{"formula": "rhombohedral Sr₃Bi₂Se₆", "sg": "R-3m", "xc": "r2SCAN+rVV10", "crystal density [g/cm3]": 5.84, "formation energy with respect to competing phases [meV/atom]": 31, "cohesive energy Ec [eV atom⁻¹]": 3.93}
{"formula": "KHfO3", "sg": "Pm-3m", "xc": "r²SCAN", "crystal density [g/cm3]": 6.15, "formation energy with respect to competing phases [meV/atom]": 141, "cohesive energy Ec [eV atom⁻¹]": 5.84, "electronic DOS g(EF) [per eV per atom]": 0.47}
{"formula": "hexagonal WTeSe", "sg": "P-6m2", "xc": "r2SCAN+rVV10", "crystal density [g/cm3]": 9.38, "formation energy with respect to competing phases [meV/atom]": 49, "cohesive energy Ec [eV atom⁻¹]": 4.85}
{"formula": "orthorhombic LiMoP", "sg": "Pmmn", "xc": "r²SCAN", "crystal density [g/cm3]": 4.71, "cohesive energy Ec [eV atom⁻¹]": 4.12, "electronic DOS g(EF) [per eV per atom]": 0.22}
{"formula": "orthorhombic AlSi₃C₃N", "sg": "Pmn2₁", "xc": "r²SCAN", "crystal density [g/cm3]": 3.23, "formation energy with respect to competing phases [meV/atom]": 20, "cohesive energy Ec [eV atom⁻¹]": 6.27}
{"formula": "trigonal Ba₅O₄F₂", "sg": "P-3m1", "xc": "r2SCAN+rVV10", "crystal density [g/cm3]": 5.80, "formation energy with respect to competing phases [meV/atom]": 34, "cohesive energy Ec [eV atom⁻¹]": 5.38}
{"formula": "AgMgZnAlTe4", "sg": "I-4", "xc": "r²SCAN", "crystal density [g/cm3]": 4.93, "formation energy with respect to competing phases [meV/atom]": 6, "cohesive energy Ec [eV atom⁻¹]": 2.96}
{"formula": "cubic Mg₄Rh₆PtAs₆", "sg": "Im-3m", "xc": "r²SCAN", "crystal density [g/cm3]": 8.42, "formation energy with respect to competing phases [meV/atom]": 38, "cohesive energy Ec [eV atom⁻¹]": 4.33, "electronic DOS g(EF) [per eV per atom]": 0.33}
{"formula": "trigonal Hf₂TaN₃", "sg": "P-3m1", "xc": "r²SCAN", "crystal density [g/cm3]": 14.28, "formation energy with respect to competing phases [meV/atom]": 147, "cohesive energy Ec [eV atom⁻¹]": 7.43, "electronic DOS g(EF) [per eV per atom]": 0.31}
{"formula": "monoclinic La₂AuSi₂", "sg": "C2/m", "xc": "r²SCAN", "crystal density [g/cm3]": 7.22, "formation energy with respect to competing phases [meV/atom]": 29, "cohesive energy Ec [eV atom⁻¹]": 4.98, "electronic DOS g(EF) [per eV per atom]": 0.47}
{"formula": "triclinic Sn₂₈O₄₁Se", "sg": "P1", "xc": "rev-vdW-DF2", "crystal density [g/cm3]": 5.43, "formation energy with respect to competing phases [meV/atom]": 54}
{"formula": "Sr4InO5", "sg": "I4", "xc": "r²SCAN", "crystal density [g/cm3]": 5.39, "formation energy with respect to competing phases [meV/atom]": 125, "cohesive energy Ec [eV atom⁻¹]": 4.96, "electronic DOS g(EF) [per eV per atom]": 0.14}
{"formula": "NaCuIn2S4", "sg": "I-42m", "xc": "GGA-PBEsol", "crystal density [g/cm3]": 3.96, "formation energy with respect to competing phases [meV/atom]": 59}
{"formula": "hexagonal Hf₂Ti₂C₃As", "sg": "P6₃/mmc", "xc": "r²SCAN", "crystal density [g/cm3]": 9.06, "formation energy with respect to competing phases [meV/atom]": -6, "cohesive energy Ec [eV atom⁻¹]": 7.06, "electronic DOS g(EF) [per eV per atom]": 0.27}
{"formula": "tetragonal LaPt₁₂", "sg": "I4/mmm", "xc": "r²SCAN", "crystal density [g/cm3]": 18.67, "cohesive energy Ec [eV atom⁻¹]": 5.84, "electronic DOS g(EF) [per eV per atom]": 1.057}
{"formula": "orthorhombic Ti₂V₅W₅Cd₆", "sg": "Amm2", "xc": "r²SCAN", "crystal density [g/cm3]": 10.54, "formation energy with respect to competing phases [meV/atom]": 24, "cohesive energy Ec [eV atom⁻¹]": 4.43, "electronic DOS g(EF) [per eV per atom]": 0.59}
{"formula": "orthorhombic BaGe₆N₈", "sg": "Imm2", "xc": "r²SCAN", "crystal density [g/cm3]": 5.29, "formation energy with respect to competing phases [meV/atom]": 154, "cohesive energy Ec [eV atom⁻¹]": 4.44}
{"formula": "trigonal Cu₂AlO₂", "sg": "P-3m1", "xc": "r²SCAN", "crystal density [g/cm3]": 5.97, "formation energy with respect to competing phases [meV/atom]": 110, "cohesive energy Ec [eV atom⁻¹]": 5.13, "electronic DOS g(EF) [per eV per atom]": 0.29}
{"formula": "EuO", "sg": "Fm-3m", "xc": "r²SCAN", "crystal density [g/cm3]": 8.72, "cohesive energy Ec [eV atom⁻¹]": 5.57, "electronic DOS g(EF) [per eV per atom]": 0.52, "experiment": "density = 8122 kg/m³ (B1 (NaCl))"}
{"formula": "tetragonal LiCuZn₄In₂Te₈", "sg": "P-42m", "xc": "r2SCAN+rVV10", "crystal density [g/cm3]": 5.57, "formation energy with respect to competing phases [meV/atom]": 7, "cohesive energy Ec [eV atom⁻¹]": 2.89}
{"formula": "W2FeGe6", "sg": "Immm", "xc": "r²SCAN", "crystal density [g/cm3]": 10.68, "formation energy with respect to competing phases [meV/atom]": 232, "cohesive energy Ec [eV atom⁻¹]": 4.65, "electronic DOS g(EF) [per eV per atom]": 0.25}
{"formula": "monoclinic cuprous sulfide (Cu₂S)", "sg": "P2₁", "xc": "r2SCAN+rVV10", "crystal density [g/cm3]": 6.12, "formation energy with respect to competing phases [meV/atom]": 27, "cohesive energy Ec [eV atom⁻¹]": 3.98, "experiment": "Cu2S (phase not stated): density = 5.79 g/cm³, cohesive energy = 3.55 eV per atom (heats of formation)"}
{"formula": "monoclinic Ti₃VO₆", "sg": "Pc", "xc": "r²SCAN", "crystal density [g/cm3]": 4.70, "formation energy with respect to competing phases [meV/atom]": 10, "cohesive energy Ec [eV atom⁻¹]": 6.64, "electronic DOS g(EF) [per eV per atom]": 0.21}
{"formula": "Zn2PI", "sg": "Pna21", "xc": "r2SCAN+rVV10", "crystal density [g/cm3]": 4.73, "formation energy with respect to competing phases [meV/atom]": -6, "cohesive energy Ec [eV atom⁻¹]": 2.52}
{"formula": "monoclinic Na₇O₂(PO₄)", "sg": "Cc", "xc": "GGA-PBEsol", "crystal density [g/cm3]": 2.44}
{"formula": "tetragonal TaWTe", "sg": "P4/nmm", "xc": "r2SCAN+rVV10", "crystal density [g/cm3]": 13.21, "cohesive energy Ec [eV atom⁻¹]": 6.47, "electronic DOS g(EF) [per eV per atom]": 0.466}
{"formula": "trigonal MgSnI₄", "sg": "P-3m1", "xc": "r²SCAN", "crystal density [g/cm3]": 4.55, "formation energy with respect to competing phases [meV/atom]": 16, "cohesive energy Ec [eV atom⁻¹]": 2.53}
{"formula": "triclinic ScPaHf₂₃Si₇O₆₄", "sg": "P1", "case": "without spin polarization", "xc": "r²SCAN", "crystal density [g/cm3]": 9.04, "cohesive energy Ec [eV atom⁻¹]": 7.46}
{"formula": "triclinic RbKPdTeO₅", "sg": "P-1", "xc": "r²SCAN", "crystal density [g/cm3]": 4.16, "formation energy with respect to competing phases [meV/atom]": -13, "cohesive energy Ec [eV atom⁻¹]": 3.81}
{"formula": "CrB-type HfAl", "sg": "Cmcm", "xc": "r²SCAN", "crystal density [g/cm3]": 9.09, "formation energy with respect to competing phases [meV/atom]": 20, "cohesive energy Ec [eV atom⁻¹]": 5.43, "electronic DOS g(EF) [per eV per atom]": 0.51, "experiment": "density = 9.07 g/cm³ (Bf type, powder, X-ray density from cell)"}
{"formula": "tetragonal Ba₃Ti₂O₇", "sg": "I4/mmm", "xc": "r2SCAN+U+rVV10", "crystal density [g/cm3]": 6.07, "formation energy with respect to competing phases [meV/atom]": -2}
{"formula": "rhombohedral Be₂HfN₂", "sg": "R-3m", "xc": "r²SCAN", "crystal density [g/cm3]": 7.16, "formation energy with respect to competing phases [meV/atom]": 386, "cohesive energy Ec [eV atom⁻¹]": 5.73, "electronic DOS g(EF) [per eV per atom]": 0.08}